First-principles data

Q: What does PBEsol give for a kink in the step along [-111] on the (211) surface of Mo (space group Im-3m) (unreconstructed, from the vicinal (15 7 10) surface with kinks 8.1 Å apart and terraces 11.6 Å wide)?
A: The lowering of the kink energy by relaxation is 154 meV and the number of missing neighbours per kink (within 3.25 Å, beyond the straight step's) is 1.33.